Computed values

Formula  System  Method  Remark  Result
amorphous In-Ga oxide (In:Ga = 1:5)  Ga atom (with a share of the trapped electrons; neighbours O at 1.85, 1.91 and 1.92 Å; nearest metal Ga at 2.42 Å; 1.53 Å from the defect) at an O vacancy (charge 0; the missing O was bonded to 3 Ga; nearest metals Ga at 1.5 Å, Ga at 1.6 Å, Ga at 2.3 Å, In at 3.5 Å and Ga at 3.7 Å)  r²SCAN  such values missed their lab check; a learned potential made the glass  quadrupole coupling C_Q of ⁷¹Ga 24.9 MHz; field-gradient asymmetry η 0.61
amorphous Ga-Zn-O with Ga:Zn = 5:1  Ga atom (bonded to 4 O; 2.66 Å from the defect) (the lower in coupling of 2 such) at an O vacancy with two H 2.7 and 4.2 Å away (charge +2; as one H on metal and a hydroxyl; the missing O was bonded to 3 Ga; the metals nearest to the vacant site are Ga at 2.0 Å, Ga at 2.1 Å, Ga at 2.4 Å, Ga at 2.8 Å and Ga at 3.4 Å)  HSE06 on r2SCAN geometries  such values missed their lab check; a learned potential made the glass  quadrupole coupling C_Q of ⁷¹Ga 20.3 MHz
amorphous-phase Ga2O3  Ga atom (bonded to 6 O at 1.92 to 2.18 Å), defect-free, melt-quenched sample 8  LAK on r2SCAN geometries  such values missed their lab check; a learned potential made the glass  quadrupole coupling C_Q of ⁷¹Ga 22.3 MHz
amorphous In-Ga-O with In:Ga = 2:1  Ga atom (bonded to 5 O; 2.52 Å from the defect) at interstitial H (charge -1; as a hydroxyl; nearest metals Ga at 2.5 Å, In at 2.7 Å, In at 2.8 Å, In at 3.0 Å and In at 3.1 Å)  LAK on r2SCAN geometries  such values missed their lab check; a learned potential made the glass; it may ionize in a larger cell; metals trap two of the electrons, and in HSE06 such forms are almost never as stable as charge +1; includes a lasting rearrangement of the glass  quadrupole coupling C_Q of ⁷¹Ga 14.1 MHz